r²SCAN+rVV10 gives tetragonal (P42/nmc) HfO2:Y,H with Y at a cation-site fraction of 3.12% and H at an anion-site fraction of 1.56% (stress-free, one quasi-random Hf31YO63H cell) (remark: not checked against measurements) an ε∞ (mean) of 4.75. r²SCAN+rVV10 predicts that tetragonal (P42/nmc) Hf0.5Zr0.5O2 with Y on 12.5% of the cation sites and F on 6.25% of the anion sites (stress-free, one quasi-random Hf14Zr14Y4O60F4 cell) (remark: not checked against measurements; the tetragonal cell is distorted, and is tetragonal only on average; the cell is held, and may deform if free) has an ε∞ (mean) of 4.68. GGA-PBEsol predicts that P42/nmc ZrO2 containing 3.12 cation% Y, 3.12 cation% Gd and compensating vacancies on 1.56% of O sites (stress-free, one quasi-random Zr30YGdO63 cell) (remark: not checked against measurements) has an ε∞ (mean) of 5.51. GGA-PBEsol predicts that polar orthorhombic (Pca21) Hf0.5Zr0.5O2 with Al on 9.38% of the cation sites and V on 9.38% of the cation sites (stress-free, one quasi-random Hf13Zr13Al3V3O64 cell) (remark: not checked against measurements) has an ε∞ (mean) of 5.53. r²SCAN predicts that N,H-codoped polar orthorhombic HfO2 (Pca2_1) with N on 3.12% and H on 3.12% of the anion sites (stress-free, Hf32O60N2H2 cell) (remark: not checked against measurements) has an ε∞ (mean) of 4.82. DFT-LDA gives (Sc, V) co-doped monoclinic HfO2 (P21/c) with 6.25% Sc and 6.25% V on the cation sites (stress-free, one quasi-random Hf28Sc2V2O64 cell) (remark: not checked against measurements) an ε∞ (mean) of 5.39. r²SCAN predicts that (Sc, Mo) co-doped monoclinic HfO2 (P21/c) with 12.5% Sc and 6.25% Mo on the cation sites (stress-free, one quasi-random Hf26Sc4Mo2O64 cell) (remark: not checked against measurements) has an ε∞ (mean) of 4.82. DFT-LDA gives tetragonal (P42/nmc) Hf0.75Zr0.25O2 with Mg on 6.25% of the cation sites and compensating vacancies on 3.12% of the O sites (stress-free, one quasi-random Hf23Zr7Mg2O62 cell) (remark: not checked against measurements; the tetragonal cell is distorted, and is tetragonal only on average) an ε∞ (mean) of 5.10. r²SCAN predicts that HfO2 in the tetragonal P42/nmc structure with La replacing 6.25% of the cations, charge-balanced by vacancies on 1.56% of the O sites (clamped to the polar phase's (111) plane at +3% biaxial strain, in its own lowest orientation, one quasi-random Hf30La2O63 cell) (remark: not checked against measurements; the tetragonal cell is distorted, and is tetragonal only on average) has an ε∞ (mean) of 4.60. GGA-PBEsol predicts that polar orthorhombic (Pca21) Hf0.5Zr0.5O2 with Sr on 6.25% of the cation sites and W on 6.25% of the cation sites (stress-free, one quasi-random Hf14Zr14Sr2W2O64 cell) (remark: not checked against measurements) has an ε∞ (mean) of 5.41. DFT-LDA predicts that Mg-doped monoclinic Hf0.25Zr0.75O2 (P21/c) with Mg on 6.25% of cation sites and charge-compensating vacancies on 3.12% of O sites (stress-free, one quasi-random Zr23Hf7Mg2O62 cell) (remark: not checked against measurements) has an ε∞ (mean) of 5.05. HSE gives polar orthorhombic (Pca21) Hf0.5Zr0.5O2 with Sr on 6.25% of the cation sites and Ta on 12.5% of the cation sites (stress-free, one quasi-random Hf13Zr13Ta4Sr2O64 cell) (remark: not checked against measurements) an ε∞ (mean) of 4.56. GGA-PBEsol gives tetragonal (P42/nmc) HfO2 with Sr on 3.12% of the cation sites and Mo on 3.12% of the cation sites (stress-free, one quasi-random Hf30SrMoO64 cell) (remark: not checked against measurements; the tetragonal cell is distorted, and is tetragonal only on average; the cell is held, and may deform if free) an ε∞ (mean) of 5.19. r²SCAN predicts that 3.12 cat.% Sr-doped tetragonal Hf0.5Zr0.5O2 (P42/nmc) with 1.56% compensating plus 3.12% uncompensated vacancies on the O sites (stress-free, one quasi-random Zr16Hf15SrO61 cell) (remark: not checked against measurements; the tetragonal cell is distorted, and is tetragonal only on average) has an ε∞ (mean) of 5.27. DFT-LDA gives monoclinic (P21/c) ZrO2 where Al occupies 3.12% of the cation sites and H occupies 1.56% of the anion sites (stress-free, one quasi-random Zr31AlO63H cell) (remark: not checked against measurements) an ε∞ (mean) of 5.25. GGA-PBEsol gives polar orthorhombic (Pca21) Hf0.5Zr0.5O2 with Ta on 12.5% of the cation sites and N on 6.25% of the anion sites (stress-free, one quasi-random Hf14Zr14Ta4O60N4 cell) (remark: not checked against measurements) an ε∞ (mean) of 5.72. DFT-LDA gives tetragonal Hf0.5Zr0.5O2 (P42/nmc) doped with nitrogen on 3.12% of the anion sites, charge-balanced by oxygen vacancies on 1.56% of the O sites (clamped to the polar phase's (111) plane at -2% biaxial strain, in its own lowest orientation, one quasi-random Hf16Zr16O61N2 cell) (remark: not checked against measurements; the tetragonal cell is distorted, and is tetragonal only on average) an ε∞ (mean) of 5.49. HSE gives ZrO2:Se in the polar Pca21 orthorhombic phase, 3.12% anion-site substitution (stress-free, Zr32O62Se2 cell) (remark: not checked against measurements) an ε∞ (mean) of 4.98.